rock-salt holmium monoantimonide by GGA-PBE → magnetic moment 1.88 μB/atom
Co3Sn2 [R-3m, rhombohedral] by GGA-PBEsol → magnetic moment 0.25 μB/atom
Ca2MnVO6 [P4/mmm, tetragonal] by GGA-PBE → magnetic moment 0.28 μB/atom
Al3Co4 [R-3m], on the lattice of Fe3Co4 by GGA-PBE → magnetic moment 0.20 μB/atom
CoPt2Ni [P3m1] by LDA → magnetic moment 0.77 μB/atom
LaScFe4 [F-43m, cubic] by PW91 → magnetic moment 1.23 μB/atom
CrCo2Al [Fm-3m] by r²SCAN → magnetic moment 0.75 μB/atom [lab value: saturation moment per atom 0.325 μB (approximate value, sample possibly site-disordered)]
Co6PtNi [P-6m2, hexagonal] by BLYP → magnetic moment 1.35 μB/atom
lead ferrotantalate [P4/mmm, tetragonal] by GGA-PBE (remark: not the ground state) → magnetic moment 0.41 μB/atom
LuCrO3 [Pnma] by GGA-PBE (remark: not the ground state) → magnetic moment 0.60 μB/atom
ordered EuCd0.5Zn0.5 [P4/mmm, tetragonal] by GGA-PBEsol → magnetic moment 3.50 μB/atom
Ba3Cr2TeO9 [P63mc] by PBE+U → magnetic moment 0.00 μB/atom